Simulation summary

tetragonal yttrium nickel iridium silicide (Y2NiIr3Si4) (#115); DFT-r2SCAN; enthalpy of formation -1.04 eV/atom
trigonal cesium rubidium neptunium fluoride (CsRbNpF6) (#163); DFT-r2SCAN; enthalpy of formation -3.58 eV/atom